Q: What does r2SCAN give for Y2AuGa8 (P4/mmm)?
A: The interband ε2 (3 eV) is 16 and the interband ε2 (5 eV) is 7.0.

Task: estimate the r2SCAN result for CaPt2Sb2 (P2_1/m, No. 11).
Answer: interband ε2 (0.5 eV) 79, interband ε2 (0.75 eV) 48, interband ε2 (1 eV) 33, interband ε2 (1.25 eV) 25, interband ε2 (1.5 eV) 19 and interband ε2 (2 eV) 12

Q: What does r2SCAN give for MoFe2 (Fd-3m)?
A: The interband ε2 (0.5 eV) is 51, the interband ε2 (0.75 eV) is 48, the interband ε2 (1 eV) is 45, the interband ε2 (1.25 eV) is 35, the interband ε2 (1.5 eV) is 31 and the interband ε2 (2 eV) is 38.

Task: estimate the r2SCAN result for Cu3Si (Imm2).
Answer: interband ε2 (3 eV) 13 and interband ε2 (5 eV) 7.7

Task: estimate the r2SCAN result for Hf2NZr (Cmmm, No. 65).
Answer: interband ε2 (3 eV) 13 and interband ε2 (5 eV) 5.7

Q: What does r2SCAN give for BiGa2Pt3 (Cmcm, No. 63)?
A: The interband ε2 (3 eV) is 11 and the interband ε2 (5 eV) is 8.8.

Task: estimate the r2SCAN result for Ga5RhTi (P4/mmm, No. 123).
Answer: interband ε2 (3 eV) 17 and interband ε2 (5 eV) 11

Q: What does r2SCAN give for S4ScSr2Y (P2/m, No. 10)?
A: The interband ε2 (0.5 eV) is 3.1, the interband ε2 (0.75 eV) is 2.4, the interband ε2 (1 eV) is 7.7, the interband ε2 (1.25 eV) is 4.3, the interband ε2 (1.5 eV) is 2.8 and the interband ε2 (2 eV) is 1.6.

Q: What does r2SCAN give for Au5Mg3 (Cmmm, No. 65)?
A: The interband ε2 (3 eV) is 5.0 and the interband ε2 (5 eV) is 3.8.

Task: estimate the r2SCAN result for CNbTa3 (C2/m, No. 12).
Answer: interband ε2 (0.5 eV) 46, interband ε2 (0.75 eV) 34, interband ε2 (1 eV) 33, interband ε2 (1.25 eV) 33, interband ε2 (1.5 eV) 30 and interband ε2 (2 eV) 22

Q: What does r2SCAN give for BaRh5Si3 (Cmcm)?
A: The interband ε2 (3 eV) is 11 and the interband ε2 (5 eV) is 5.0.

Q: What does r2SCAN give for NbPt2Zn (P4/mmm)?
A: The interband ε2 (3 eV) is 16 and the interband ε2 (5 eV) is 11.

Q: What does r2SCAN give for Al5CoY (P4/mmm, No. 123)?
A: The interband ε2 (0.5 eV) is 24, the interband ε2 (0.75 eV) is 24, the interband ε2 (1 eV) is 18, the interband ε2 (1.25 eV) is 19, the interband ε2 (1.5 eV) is 21 and the interband ε2 (2 eV) is 18.

Task: estimate the r2SCAN result for GdHg (Pm-3m, No. 221).
Answer: interband ε2 (3 eV) 9.8 and interband ε2 (5 eV) 5.6

Q: What does r2SCAN give for HfPt5Sc4 (P4/mmm, No. 123)?
A: The interband ε2 (3 eV) is 2.7 and the interband ε2 (5 eV) is 20.

Q: What does r2SCAN give for BiSnSr4 (P4/mmm, No. 123)?
A: The interband ε2 (0.5 eV) is 0.14, the interband ε2 (0.75 eV) is 0.13, the interband ε2 (1 eV) is 0.32, the interband ε2 (1.25 eV) is 0.73, the interband ε2 (1.5 eV) is 3.7 and the interband ε2 (2 eV) is 5.8.

Task: estimate the r²SCAN+rVV10 result for AsBiLa4Se2 (P2/m, No. 10).
Answer: interband ε2 (3 eV) 7.2 and interband ε2 (5 eV) 7.8

Q: What does r2SCAN give for AgCuMgY (F-43m, No. 216)?
A: The interband ε2 (0.5 eV) is 72, the interband ε2 (0.75 eV) is 36, the interband ε2 (1 eV) is 18, the interband ε2 (1.25 eV) is 11, the interband ε2 (1.5 eV) is 9.5 and the interband ε2 (2 eV) is 4.9.

Task: estimate the r2SCAN result for CaLaPt2Si2 (P-3m1, No. 164).
Answer: interband ε2 (0.5 eV) 64, interband ε2 (0.75 eV) 30, interband ε2 (1 eV) 18, interband ε2 (1.25 eV) 20, interband ε2 (1.5 eV) 17 and interband ε2 (2 eV) 11

Task: estimate the r2SCAN result for Np2Co2In (P4/mbm).
Answer: interband ε2 (0.5 eV) 84, interband ε2 (0.75 eV) 61, interband ε2 (1 eV) 42, interband ε2 (1.25 eV) 38, interband ε2 (1.5 eV) 30 and interband ε2 (2 eV) 22

Q: What does r2SCAN give for Ba2MgSi4Zn3 (P-4m2, No. 115)?
A: The interband ε2 (0.5 eV) is 39, the interband ε2 (0.75 eV) is 16, the interband ε2 (1 eV) is 11, the interband ε2 (1.25 eV) is 8.8, the interband ε2 (1.5 eV) is 11 and the interband ε2 (2 eV) is 16.

Q: What does r2SCAN give for SrPt5 (P6/mmm)?
A: The interband ε2 (3 eV) is 12 and the interband ε2 (5 eV) is 5.2.

Task: estimate the r2SCAN result for IrScZnZr (F-43m, No. 216).
Answer: interband ε2 (3 eV) 12 and interband ε2 (5 eV) 13

Q: What does r2SCAN give for CHfTa (Pnma, No. 62)?
A: The interband ε2 (0.5 eV) is 24, the interband ε2 (0.75 eV) is 27, the interband ε2 (1 eV) is 22, the interband ε2 (1.25 eV) is 22, the interband ε2 (1.5 eV) is 20 and the interband ε2 (2 eV) is 18.

Q: What does r2SCAN give for Sc5Mg2Pd2Pt (P4/mbm)?
A: The interband ε2 (3 eV) is 7.3 and the interband ε2 (5 eV) is 10.

Q: What does r2SCAN give for B2Rh5Sc2W (P4/mbm, No. 127)?
A: The interband ε2 (3 eV) is 22 and the interband ε2 (5 eV) is 12.

Task: estimate the r²SCAN+rVV10 result for Bi3Se2Te2 (C2/m, No. 12).
Answer: interband ε2 (3 eV) 23 and interband ε2 (5 eV) 3.0

Q: What does r2SCAN give for Mg3Pd12Cu (P4/mmm)?
A: The interband ε2 (3 eV) is 10 and the interband ε2 (5 eV) is 5.1.

Q: What does r2SCAN give for In3LaPt2 (P6/mmm, No. 191)?
A: The interband ε2 (0.5 eV) is 42, the interband ε2 (0.75 eV) is 13, the interband ε2 (1 eV) is 16, the interband ε2 (1.25 eV) is 18, the interband ε2 (1.5 eV) is 14 and the interband ε2 (2 eV) is 14.

Q: What does r2SCAN give for La6PtAg5 (Cmmm)?
A: The interband ε2 (3 eV) is 6.8 and the interband ε2 (5 eV) is 6.2.

Task: estimate the r2SCAN result for Mg2TiFeRh4 (P4/mmm).
Answer: interband ε2 (0.5 eV) 19, interband ε2 (0.75 eV) 40, interband ε2 (1 eV) 52, interband ε2 (1.25 eV) 36, interband ε2 (1.5 eV) 30 and interband ε2 (2 eV) 25

Q: What does r2SCAN give for Ga2YZr2 (P4/mbm, No. 127)?
A: The interband ε2 (0.5 eV) is 50, the interband ε2 (0.75 eV) is 49, the interband ε2 (1 eV) is 33, the interband ε2 (1.25 eV) is 26, the interband ε2 (1.5 eV) is 21 and the interband ε2 (2 eV) is 12.